Calculated properties

compound & system & method & remark & In 3d core-level binding energy shift relative to the In average in the defect-free film [eV] \\
\hline
amorphous In-Ga-Zn oxide (In:Ga:Zn = 2:1:1) & In atom (neighbours O at 2.05, 2.07, 2.11 and 2.31 Å; H at 1.88 Å; nearest metal Ga at 3.12 Å; 1.88 Å from the defect) at an O vacancy holding one H (charge +1; as H on metal; the missing O was bonded to 4 In; nearest metals In at 2.0 Å, In at 2.3 Å, In at 2.5 Å, In at 2.7 Å and In at 3.6 Å) & r2SCAN ΔSCF & not checked against measurements; a learned potential made the glass; without the cell's charged background, about 0.2 eV higher per unit of positive charge & 0.13 \\